Computed values

We ran mBEEF on a neutral Hf vacancy (site 2 of 4) in Hf4TaSSe9 (P1, triclinic) (30-atom cell, chemical potentials of the pure elements) (remark: doubtful: it includes the strain energy of another functional's geometry) and found that its E_form is 5.20 eV.
When Au4Ag(110) surface (C2/m, monoclinic) (thickness t = 10.3 Å) is calculated with hybrid DFT (HSE06), the N(E) within ~0.2 eV of E_F is 0.218 states/eV per atom.
We ran MS0 on Ba5Bi2O2(110) surface (C2/m, monoclinic) (thickness t = 10.3 Å) and found that its IP is 3.24 eV.
We ran DFT-PBEsol on ZnPbSe2 (P4/mmm, tetragonal) and found that its N(E) within ~0.4 eV of E_F is 0.230 states/eV per atom and its enthalpy of mixing ΔH_mix from the Fm-3m end members PbSe and ZnSe is 159.8 meV atom⁻¹.